[GGA-PBEsol] FrAt in Pm-3m, (110) surface, 16.5 Å film: ionization potential (IP) = 4.74 eV